the gas-phase reaction Al(C2H5)2(CH3) → Al(C2H5)(CH3) + C2H5
functional: rev-vdW-DF2//PBE0-D3(BJ)
remark: not checked against measurements
reaction enthalpy at 298 K: 298.9 kJ/mol